Calculated properties

crystal, space group, system, functional, remark, result
amorphous gallium-zinc oxide (5:1 Ga:Zn), -, "O atom (neighbours Ga at 1.84 Å (which has 4 O), Ga at 1.86 Å (3 O), Zn at 1.94 Å (4 O); 3.36 Å from the defect) at an O vacancy holding one H (charge 0; as H on metal; the missing O was bonded to 3 Ga; nearest metals Ga at 1.7 Å, Ga at 2.2 Å, Ga at 2.3 Å, Zn at 3.2 Å and Ga at 3.5 Å)", r²SCAN, not checked against measurements; a learned potential made the glass; this form is never the stable one in HSE06, isotropic ¹⁷O hyperfine constant a_iso -73.2 MHz; smallest-magnitude ¹⁷O A-tensor principal component -62.9 MHz; intermediate-magnitude principal component of the oxygen-17 hyperfine interaction -63.1 MHz; oxygen-17 principal hyperfine parameter A of largest magnitude -93.5 MHz
amorphous InGaZnO4 of low density (4.75 g/cm³), -, "Zn atom (bonded to 4 O at 1.89 to 2.10 Å), defect-free, quenched sample 8", LAK on r2SCAN geometries, such values missed their lab check; a learned potential made the glass, ⁶⁷Zn quadrupole coupling constant (C_Q) -21.2 MHz
gaseous CuCp(thf), -, name: (cyclopentadienyl)(tetrahydrofuran)copper, binary-encounter-Bethe (BEB) theory on Hartree-Fock orbitals with an ωB97M-V threshold, not checked against measurements; Hartree-Fock's electronic state may differ from DFT's, maximum of the total ionization cross section σ_ion(E) for electron collisions 24.9 Å²; electron energy at which the ionization cross section peaks 84 eV
tetragonal dititanium nitride (Ti2N), No. 136, "vacancy-assisted Mn migration, on the Ti sublattice, in a pair with one Ti vacancy", r²SCAN, -, magnetic moment of Mn at the transition state 2.97 μ_B; defect relaxation volume in the saddle-point configuration -4.4 Å^3; minimum Mn-N distance at the transition state 2.00 angstrom
the reaction SiH3SiH2* → SiH3* + SiH2* on Si-terminated C49-TiSi2(021) (axes a < c < b), -, -, harmonic transition-state theory on r2SCAN+rVV10//rev-vdW-DF2, the same calculation in rev-vdW-DF2 missed its lab check on barriers, log₁₀ of the forward rate constant kf (s⁻¹) at 200 °C 7.9; log₁₀ of the forward rate constant kf (s⁻¹) at 300 °C 8.8; log₁₀ of the forward rate constant kf (s⁻¹) at 400 °C 9.4; log10 of the backward rate constant in site⁻¹ s⁻¹ at 300 °C and unit coverages 3.1
"bare α-quartz SiO2(0001), closed by siloxane bridges", -, "recoil ejection of O from the surface, kick 50° from the outward normal at a random open azimuth to the O atom, which has 2 O-Si bonds to the surface and is outermost, 1.44 nm² cell at 0 K, one trajectory after a recoil of 12.07 eV", r2SCAN molecular dynamics, -, kinetic energy of O along the surface normal at t = 6.94 fs 3.69 eV; kinetic energy of O along the surface normal at t = 17.83 fs 0.97 eV; kinetic energy of O along the surface normal at t = 35.72 fs 0.61 eV; kinetic energy of O along the surface normal at t = 53.55 fs 0.57 eV; kinetic energy of O along the surface normal at t = 71.55 fs 0.55 eV
gaseous ReI5, -, name: rhenium pentaiodide, binary-encounter-Bethe (BEB) theory on Hartree-Fock orbitals with an ωB97M-V threshold, not checked against measurements; its ionization threshold is unsure; Hartree-Fock's electronic state may differ from DFT's, total electron-impact ionization cross section Q_ion(70 eV) 29.3 Å²; total electron-impact ionization cross section Q_ion(100 eV) 26.9 Å²; total electron-impact ionization cross section Q_ion(200 eV) 19.7 Å²; total electron-impact ionization cross section Q_ion(500 eV) 10.9 Å²; total electron-impact ionization cross section Q_ion(1000 eV) 6.45 Å²
w-Al0.75Sc0.25N with 6.25% O on the anion sublattice and 2.08% compensating vacancies on the cation sublattice, -, "(0001) film, -3% biaxial strain, one Al35Sc12N45O3 SQS", DFT-LDA, not checked against measurements, longitudinal acoustic velocity along c (open circuit) 9.77 km s⁻¹